DFT results

Compound & Space group & Method & Result \\
\hline
IrPtCuAl$_{6}$ & No. 99 & MACE-MPA-0 (machine-learned potential) & G$_{H}$ 50.74 GPa; Hill-averaged Young's modulus 134.1 GPa; elastic constant C$_{11}$ 225.8 GPa; elastic constant C$_{12}$ 45.85 GPa; elastic constant C$_{13}$ 84.36 GPa; elastic constant C$_{33}$ 258.6 GPa \\
Zr2MnZn & P4/mmm & PBEsol+DMFT & largest long-lived d-shell local moment in the paramagnetic state 0.733 μ_B; max. instantaneous d moment 2.081 μ_B; m*/m$_{band}$ 1.385 \\